| crystal | case | functional | remark | energy of the hydroxyl pair with respect to the undissociated molecule [eV] |
|---|---|---|---|---|
| one excess H2O in molecular or dissociated (2 OH) form in a-InGaZnO4 generated by melt quenching at 270 K/ps | at a site beside a void where it rests at charge 0 as two hydroxyls, with O bonded to Zn at 2.00 Å, Zn at 2.06 Å, Ga at 2.11 Å, and O bonded to Zn at 2.06 Å, In at 2.11 Å | HSE06 (relaxed in HSE06) | a learned potential made the glass; not checked against measurements, and a related check on crystals missed; one site in one model | -0.16 |